According to r2SCAN, an O atom (bonded to 3 Ga; 2.59 Å from the defect) at interstitial H (charge -1; as a hydroxyl; nearest metals Ga at 2.4 Å, In at 2.7 Å, Ga at 3.0 Å, Ga at 3.3 Å and Ga at 3.4 Å) in amorphous InGaZnO_x (In/Ga/Zn molar ratio 1/4/1) (remark: such values missed their lab check; a learned potential made the glass; metals trap two of the electrons, and in HSE06 such forms are almost never as stable as charge +1; includes a lasting rearrangement of the glass) has a quadrupole coupling C_Q of ¹⁷O of 6.16 MHz and a field-gradient asymmetry η of 0.76.
At the LAK on r2SCAN geometries level, an O atom (bonded to 3 In and 1 Ga at 1.84 to 2.34 Å) in amorphous In-Ga-O with In:Ga = 2:1 (no defects, quench #5) (remark: such values missed their lab check; a learned potential made the glass) shows a quadrupole coupling C_Q of ¹⁷O of 2.23 MHz.
At the LAK on r2SCAN geometries level, an O atom (bonded to 1 In, 2 Ga and 1 Zn at 1.88 to 2.61 Å) in amorphous InGaZnO_x (In/Ga/Zn molar ratio 2/3/1) (no defects, quench #7) (remark: such values missed their lab check; a learned potential made the glass) shows a quadrupole coupling C_Q of ¹⁷O of -4.22 MHz.
According to r2SCAN, an O atom (bonded to 2 In and 2 Ga; 3.38 Å from the defect) at an O vacancy (charge +2; the missing O was bonded to 2 In and 1 Ga; nearest metals In at 2.3 Å, Ga at 2.3 Å, In at 2.4 Å, Ga at 3.2 Å and In at 3.4 Å) in amorphous In-Ga-O with In:Ga = 3:1 (remark: such values missed their lab check; a learned potential made the glass; includes a lasting rearrangement of the glass) has a quadrupole coupling C_Q of ¹⁷O of 2.00 MHz and a field-gradient asymmetry η of 0.68.
According to LAK on r2SCAN geometries, an O atom (bonded to 2 Ga and 1 Zn; 3.79 Å from the defect) at an O vacancy with one H 2.2 Å away (charge -1; as H on metal; the missing O was bonded to 2 Ga and 1 Zn; the metals nearest to the vacant site are Ga at 1.2 Å, Zn at 1.9 Å, Ga at 2.4 Å, Ga at 2.7 Å and Zn at 3.1 Å) in amorphous Ga-Zn oxide (Ga:Zn = 2:1) (remark: such values missed their lab check; a learned potential made the glass; metals trap two of the electrons) has a quadrupole coupling C_Q of ¹⁷O of 3.59 MHz.